crystal, system, functional, remark, change in initial-state Si 2p binding energy caused by the defect at one atom 0.8 Å from its centre [eV], change in initial-state Si 2p binding energy caused by the defect at one atom 2.5 Å from its centre [eV], change in initial-state Si 2p binding energy caused by the defect at one atom 2.7 Å from its centre [eV], change in initial-state Si 2p binding energy caused by the defect at one atom 2.8 Å from its centre [eV], "defect-induced O 1s BE shift without final-state effects (one atom 3.0 Å from the defect center, lower signed value of the 2 site types there) [eV]", initial-state O 1s BE shift due to the defect for the atom with the higher of 2 distinct values 3.0 Å from its center [eV]
SiO2-covered Si(001) (model #3), "Si dangling bond (backed by three Si, a model of the Pb1 centre) with added F (charge 0; 0.2 Å into the Si from the interface; nearest its centre are F at 0.8 Å, Si at 0.8 Å and Si at 2.5 Å) in a stack", PBEsol on HSE06 geometries, atoms' shifts narrowly missed their lab check; one small model of the interface, 0.91, -0.02, 0.00, -0.01, -0.13, 0.01